{"formula": "gaseous ZnMe(CH2Ph)", "case": "name: (benzyl)(methyl)zinc", "xc": "G0W0@ωB97X-D3(BJ)//ωB97X-D3(BJ)", "remark": "not checked against measurements", "binding energy of occupied level 20, counted from the highest, with levels of like energy grouped [eV]": 21.4, "binding energy of occupied level 21, counted from the highest, with levels of like energy grouped [eV]": 21.6, "binding energy of occupied level 22, counted from the highest, with levels of like energy grouped [eV]": 23.3, "binding energy of occupied level 23, counted from the highest, with levels of like energy grouped [eV]": 23.9, "binding energy of occupied level 24, counted from the highest, with levels of like energy grouped [eV]": 26.2}
{"formula": "gaseous As(NMe2)3", "case": "name: tris(dimethylamino)arsine", "xc": "G0W0@ωB97X-D3(BJ)//ωB97X-D3(BJ)", "remark": "not checked against measurements", "binding energy of occupied level 20, counted from the highest, with levels of like energy grouped [eV]": 21.5, "binding energy of occupied level 21, counted from the highest, with levels of like energy grouped [eV]": 22.7, "binding energy of occupied level 22, counted from the highest, with levels of like energy grouped [eV]": 27.2, "binding energy of occupied level 23, counted from the highest, with levels of like energy grouped [eV]": 28.0}
{"formula": "gaseous Si(nPr)(OMe)3", "case": "name: trimethoxy(propyl)silane", "xc": "G0W0@ωB97X-D3(BJ)//ωB97X-D3(BJ)", "remark": "not checked against measurements", "binding energy of occupied level 20, counted from the highest, with levels of like energy grouped [eV]": 22.2, "binding energy of occupied level 21, counted from the highest, with levels of like energy grouped [eV]": 22.8, "binding energy of occupied level 22, counted from the highest, with levels of like energy grouped [eV]": 24.8, "binding energy of occupied level 23, counted from the highest, with levels of like energy grouped [eV]": 30.9, "binding energy of occupied level 24, counted from the highest, with levels of like energy grouped [eV]": 31.6}
{"formula": "gaseous SnMe3(NEt2)", "case": "name: (diethylamido)trimethyltin", "xc": "G0W0@ωB97X-D3(BJ)//ωB97X-D3(BJ)", "remark": "not checked against measurements", "binding energy of occupied level 20, counted from the highest, with levels of like energy grouped [eV]": 27.0}